Computed values

compound & symmetry & case & functional & relative volume change [%] \\
\hline
NiGaSe$_{2}$ & P$\bar{4}$m2 & pressure: 1.5 GPa & r2SCAN & -1.887 \\